According to r²SCAN, the (010) surface plane of barium zinc oxide (No. 33) (11.0 Å thick film) has an electron affinity (EA) of 1.2 eV.
According to PBEsol, the (110) surface plane of rutile-type silicon(IV) oxide (8.9 Å thick film) has an electron affinity (EA) of 4.3 eV. In the lab, SiO2 (amorphous) shows an electron affinity of 0.9 eV (298 K).
According to PBEsol, the (001) surface plane of scandium sesquitelluride (No. 70) (6.1 Å thick film) has an electron affinity (EA) of 4.3 eV.
At the HSE06+D3(BJ) level, a sheet of Bi2Sb4Se3Te6 (Cm) (1 layer) (remark: doubtful) shows an electron affinity (EA) of 4.3 eV.
According to optB88-vdW, the (100) surface of CsRb4I5 (Immm) (7.8 Å film) has an electron affinity (EA) of 2.2 eV.
At the sX-LDA level, the (101) surface of RaCd2P2 (I4/mmm) (12.2 Å film) shows an electron affinity (EA) of 4.0 eV.
At the PBEsol level, the (110) surface plane of monoclinic gadolinium orthoniobate (14.4 Å thick film) shows an electron affinity (EA) of 2.4 eV.
At the HSE06 level, the (100) surface plane of silver aluminium oxide (No. 33) (10.7 Å thick film) shows an electron affinity (EA) of 4.1 eV.
At the HSE06 level, the (001) surface of FeF2 (Pbcn) (9.8 Å film) (remark: not the ground state) shows an electron affinity (EA) of 2.8 eV.
According to SG4, the (010) surface plane of Cu2S3Si (No. 43) (16.5 Å thick film) (remark: doubtful: the result may owe much to the strain of another method's geometry) has an electron affinity (EA) of 4.0 eV.
According to HSE06, the (110) surface plane of fergusonite lutetium orthoniobate (4.7 Å thick film) has an electron affinity (EA) of 1.9 eV.
At the rSCAN level, the (010) surface plane of MgSn5Te6 (No. 12) (19.8 Å thick film) shows an electron affinity (EA) of 4.2 eV.
At the r²SCAN+D3(BJ) level, a sheet of KSnFBr2 (P21/m) (1 layer) shows an electron affinity (EA) of 2.5 eV.
At the r²SCAN level, the (11-20) surface of MgCd2ZnS4 (R3m) (10.0 Å film) shows an electron affinity (EA) of 3.8 eV.
At the HSE12 level, the (11-20) surface plane of Br6CsSbSr (No. 149) (15.2 Å thick film) (remark: doubtful: the cells may differ in a second way, such as a distortion that only some of them made, so their differences needn't come from the stated change) shows an electron affinity (EA) of 3.3 eV.
At the r²SCAN level, the (010) surface plane of InNOZn (No. 26) (17.4 Å thick film) shows an electron affinity (EA) of 5.3 eV.